Relaxed structures from a DFT study of an adlayer of Cp on Si-terminated Mo5Si3(110)

They can include metastable forms and reference structures, such as a clean host or a free molecule. Learned potentials proposed many of the starting structures, and made any amorphous part.

A slab (C50H50Mo50Si40), relaxed in rev-vdW-DF2 with the first 35 atoms held:
190
Lattice="14.0363 0 0 -6.6495 11.9353 0 0 0 25" pbc="T T F"
Si 1.071 0.597 6
Si 3.213 1.79 6
Si 5.356 2.984 6
Si 7.498 4.177 6
Si 9.64 5.371 6
Si -2.254 6.564 6
Si -0.111 7.758 6
Si 2.031 8.951 6
Si 4.173 10.145 6
Si 6.316 11.339 6
Mo 5.286 0.589 7.01
Mo 10.893 0.604 7.01
Mo 1.141 2.991 7.01
Mo 9.571 2.977 7.01
Mo -0.181 5.364 7.01
Mo 5.425 5.378 7.01
Mo -4.326 7.765 7.01
Mo 4.104 7.751 7.01
Mo -5.648 10.138 7.01
Mo -0.042 10.152 7.01
Si 8.089 0.597 7.129
Si -1.662 2.984 7.129
Si 2.622 5.371 7.129
Si 6.907 7.758 7.129
Si -2.845 10.145 7.129
Mo 2.634 0.311 8.058
Mo -0.491 0.882 8.058
Mo 6.918 2.699 8.058
Mo 3.793 3.269 8.058
Mo -2.833 5.086 8.058
Mo 8.078 5.656 8.058
Mo 1.451 7.473 8.058
Mo -1.674 8.043 8.058
Mo 5.736 9.86 8.058
Mo 2.611 10.43 8.058
Mo 7.016 0.012 9.407
Mo 9.152 1.194 9.401
Si 4.856 1.414 9.411
Si 1.582 2.155 9.38
Mo 11.296 2.402 9.395
Mo -0.597 3.58 9.388
Si 9.13 3.802 9.409
Si 5.861 4.535 9.38
Mo 1.547 4.788 9.393
Mo 3.688 5.967 9.388
Si -0.619 6.192 9.403
Si 10.147 6.932 9.387
Mo 5.831 7.171 9.398
Mo 7.97 8.356 9.397
Si 3.673 8.577 9.421
Si 0.395 9.319 9.385
Mo -3.918 9.56 9.401
Mo -1.778 10.742 9.397
Si -6.087 10.959 9.406
Si 4.669 11.7 9.395
Mo 2.663 0.298 10.829
Mo 13.519 0.89 10.752
Mo 6.947 2.692 10.838
Mo 3.788 3.276 10.768
Mo -2.807 5.08 10.822
Mo 8.056 5.669 10.767
Mo 1.485 7.469 10.806
Mo -1.677 8.059 10.781
Mo 5.759 9.852 10.843
Mo 2.582 10.43 10.784
Si 8.099 0.6 11.682
Si -1.658 2.993 11.66
Si 2.628 5.372 11.66
Si 6.902 7.763 11.665
Si -2.836 10.147 11.672
Mo 5.298 0.522 11.849
Mo 10.912 0.664 11.804
Mo 1.167 3.022 11.778
Mo -0.164 5.308 11.823
Mo 5.435 5.409 11.772
Mo -4.31 7.819 11.791
Mo -0.006 10.164 11.801
Mo 9.568 2.95 11.854
Mo 4.079 7.701 11.882
Mo 8.39 10.107 11.852
Si 1.015 0.619 12.696
Si 5.327 2.977 12.731
Si 9.601 5.403 12.704
Si -0.104 7.734 12.72
Si 4.123 10.172 12.722
Si -2.278 6.594 12.934
Si 3.179 1.798 12.963
Si 7.449 4.234 13.013
Si 6.278 11.371 12.986
Si 2.006 8.917 13.096
H 1.457 3.46 13.624
H 5.79 5.872 13.581
H 11.26 1.207 13.665
C 0.505 4.157 13.722
C 4.757 6.449 13.73
H -4.028 8.287 13.65
H 0.268 10.606 13.661
C 10.277 1.838 13.78
C -4.983 8.973 13.752
C -0.719 11.243 13.756
H -0.951 2.527 14.211
H 7.64 7.303 14.207
H 9.02 0.074 14.288
H 7.113 1.139 14.327
H 3.525 4.635 14.291
H 1.748 5.942 14.304
H 5.895 8.295 14.309
H -2.065 9.52 14.312
H 11.35 3.749 14.38
H -3.805 10.796 14.398
C 6.349 0.428 14.617
C 9.383 1.038 14.623
C -0.442 3.418 14.558
C 1.006 5.221 14.618
C 4.01 5.545 14.624
C 5.243 7.502 14.641
C 8.107 8.21 14.569
C -1.621 10.464 14.608
C 10.66 2.967 14.659
C -4.522 10.037 14.669
C 3.098 1.608 14.909
H -1.48 5.61 14.912
C -2.178 6.468 14.87
H 3.87 0.816 15.001
H 8.517 3.758 15.034
C 7.511 4.248 14.975
C 6.21 11.29 14.951
C 2.08 9.044 15.1
H 3.174 9.198 15.142
H 7.171 10.765 15.131
H 1.32 0.246 15.291
H 4.908 9.464 15.268
H 6.278 2.41 15.4
H 10.025 5.273 15.441
H -0.625 8.061 15.375
H 1.449 11.2 15.542
C 1.885 1.112 15.604
H 4.426 3.322 15.588
C -1.563 7.582 15.635
C 5.123 10.479 15.552
H -0.497 1.401 15.677
C -3.362 6.104 15.676
H 8.282 6.283 15.667
C 5.751 0.295 15.848
C 12.846 0.583 15.788
C 3.541 2.734 15.768
C 6.64 3.352 15.765
C -0.469 3.954 15.816
H 2.173 6.887 15.804
C 8.047 8.725 15.832
C -1.711 11.049 15.84
C 9.264 1.603 15.859
C 10.051 2.809 15.879
C 0.431 5.075 15.854
C 7.669 5.425 15.877
C 4.124 5.981 15.911
C 4.852 7.221 15.92
C -5.116 9.866 15.894
C 1.466 10.172 15.855
C 1.824 7.882 16.001
H -1.09 3.616 16.646
C 4.598 11.124 16.633
H 5.856 0.964 16.7
H 8.679 1.22 16.695
H 10.13 3.493 16.725
H 0.558 5.733 16.709
H 7.435 8.351 16.652
H -2.317 10.694 16.673
C 11.925 0.452 16.783
C 1.698 1.819 16.753
H 3.709 5.492 16.791
C -3.413 6.888 16.787
C -2.295 7.808 16.76
H 5.046 7.829 16.803
H -4.984 10.512 16.761
C 2.723 2.83 16.851
C 6.422 3.878 17.001
C 0.994 9.73 17.048
C 7.071 5.164 17.072
C 1.231 8.306 17.146
H 3.81 10.74 17.279
H 0.912 1.641 17.487
H -2.057 8.532 17.538
H 11.742 1.175 17.577
H 9.877 6.824 17.579
H 2.832 3.533 17.677
H 5.843 3.412 17.798
H 0.531 10.352 17.815
H 7.091 5.818 17.945
H 0.976 7.682 18.003

A slab (C50H50Mo50Si40), relaxed in rev-vdW-DF2 with the first 35 atoms held:
190
Lattice="14.0363 0 0 -6.6495 11.9353 0 0 0 25" pbc="T T F"
Si 1.071 0.597 6
Si 3.213 1.79 6
Si 5.356 2.984 6
Si 7.498 4.177 6
Si 9.64 5.371 6
Si -2.254 6.564 6
Si -0.111 7.758 6
Si 2.031 8.951 6
Si 4.173 10.145 6
Si 6.316 11.339 6
Mo 5.286 0.589 7.01
Mo 10.893 0.604 7.01
Mo 1.141 2.991 7.01
Mo 9.571 2.977 7.01
Mo -0.181 5.364 7.01
Mo 5.425 5.378 7.01
Mo -4.326 7.765 7.01
Mo 4.104 7.751 7.01
Mo -5.648 10.138 7.01
Mo -0.042 10.152 7.01
Si 8.089 0.597 7.129
Si -1.662 2.984 7.129
Si 2.622 5.371 7.129
Si 6.907 7.758 7.129
Si -2.845 10.145 7.129
Mo 2.634 0.311 8.058
Mo -0.491 0.882 8.058
Mo 6.918 2.699 8.058
Mo 3.793 3.269 8.058
Mo -2.833 5.086 8.058
Mo 8.078 5.656 8.058
Mo 1.451 7.473 8.058
Mo -1.674 8.043 8.058
Mo 5.736 9.86 8.058
Mo 2.611 10.43 8.058
Si 9.107 3.799 9.339
Mo 7.026 0.002 9.394
Mo 9.163 1.2 9.386
Si 4.795 1.375 9.391
Si 1.623 2.179 9.404
Mo -0.576 3.588 9.415
Si 5.902 4.587 9.371
Mo 1.563 4.792 9.4
Mo 3.694 5.978 9.401
Si -0.639 6.175 9.405
Si -3.833 6.963 9.378
Mo 5.842 7.182 9.403
Mo 7.98 8.358 9.4
Si 3.637 8.555 9.417
Si 0.438 9.332 9.393
Mo -3.915 9.563 9.397
Mo -1.773 10.735 9.398
Si 7.9 10.936 9.417
Si 4.724 11.723 9.404
Mo 11.334 2.399 9.502
Mo 3.798 3.292 10.747
Mo 2.617 0.271 10.831
Mo -0.492 0.908 10.782
Mo 6.865 2.659 10.759
Mo -2.794 5.047 10.769
Mo 8.094 5.665 10.761
Mo 1.467 7.451 10.838
Mo -1.672 8.039 10.783
Mo 2.621 10.437 10.776
Mo 5.729 9.837 10.852
Si 8.077 0.599 11.675
Mo 9.431 2.971 11.694
Si 2.654 5.385 11.687
Si 6.936 7.761 11.674
Si -2.833 10.133 11.668
Mo 5.319 0.547 11.822
Mo 10.782 0.499 11.825
Si -1.514 3.023 11.841
Mo 1.152 3.025 11.823
Mo -0.08 5.35 11.846
Mo 5.391 5.39 11.794
Mo 9.702 7.737 11.787
Mo -5.573 10.092 11.85
Mo -0.077 10.16 11.799
Mo 4.178 7.734 11.876
Si 3.245 1.822 12.685
Si 7.461 4.19 12.671
Si -2.214 6.515 12.723
Si 2.061 9.002 12.725
Si 6.353 11.383 12.749
Si 5.359 2.98 12.921
Si 9.692 5.358 12.939
Si 1.08 0.651 13.008
Si -0.09 7.815 12.957
Si 4.217 10.151 13.124
C 10.519 2.114 13.374
H 9.551 2.756 13.562
C 11.823 2.805 13.638
H 9.236 7.748 13.629
H 4.863 5.369 13.661
C -4.82 8.93 13.74
H -0.584 10.217 13.657
C -0.682 11.397 13.75
H 0.541 3.165 13.76
C 4.911 6.542 13.8
H 11.65 3.853 13.897
C 0.577 4.315 13.928
H 2.829 4.394 14.124
C 10.486 0.931 14.174
H 1.471 11.763 14.157
H 7.124 6.615 14.29
H 7.058 8.848 14.342
H -2.63 9.142 14.265
H -2.833 11.307 14.422
H 9.563 0.48 14.509
H 2.751 6.647 14.476
C 1.872 4.553 14.612
C 6.108 6.759 14.643
C 8.067 9.092 14.648
C -3.661 9.242 14.588
C 0.471 11.798 14.567
C 12.449 2.011 14.709
C -1.813 11.517 14.694
C 3.792 6.741 14.75
C 1.473 0.498 14.934
H 7.869 2.463 14.904
C 5.628 2.871 14.851
H 8.386 4.854 14.898
C 9.458 5.158 14.922
H 0.396 6.591 14.883
C 0.025 7.63 14.893
H -4.594 11.491 14.857
C 11.656 0.959 15.03
H 5.32 1.813 14.99
C -0.397 4.549 15.049
H -1.472 4.593 14.992
H 3.907 8.872 15.049
C 4.166 9.956 15.112
H -0.667 2.265 15.221
H 3.242 1.898 15.254
C 7.031 3.012 15.324
H -2.144 7.132 15.417
H 10.26 3.068 15.5
H 2.021 8.522 15.48
C 2.316 1.498 15.646
H 8.998 7.287 15.586
H 2.074 10.696 15.64
C 10.171 4.121 15.736
C -1.233 7.66 15.682
C 0.972 8.415 15.713
H 6.974 11.466 15.717
H 11.818 0.272 15.848
C 4.855 3.666 15.836
H 3.782 3.784 15.816
C 9.508 6.358 15.798
H 6.266 9.484 15.796
C 6.733 0.108 15.852
C 0.391 0.222 15.911
C 1.678 4.845 15.932
C 5.728 7.004 15.93
C 8.524 9.444 15.895
C -4.085 9.542 15.854
C -1.348 11.893 15.928
C 4.289 7.008 15.997
C 5.325 9.932 16.04
C 3.099 10.572 15.953
C 0.271 4.839 16.2
C 7.04 3.726 16.495
H 7.378 0.403 16.68
H 2.451 5.073 16.664
H -3.446 9.817 16.692
H 4.685 0.164 16.802
C 5.692 4.122 16.809
H 6.403 7.163 16.771
C -1.023 8.37 16.825
C 0.349 8.835 16.848
H 7.931 9.626 16.788
C 1.808 1.723 16.886
C 10.565 4.668 16.916
H 3.697 7.241 16.883
C 10.144 6.055 16.96
C 0.605 0.926 17.052
H 7.92 3.944 17.099
H -0.202 5.128 17.139
C 3.566 10.788 17.213
C 4.952 10.375 17.272
H 2.238 2.384 17.639
H -1.751 8.531 17.619
H 11.075 4.132 17.717
H 5.395 4.687 17.692
H 0.813 9.401 17.656
H -3.742 6.735 17.799
H -0.02 0.902 17.945
H 2.985 11.177 18.049
H 5.586 10.4 18.159
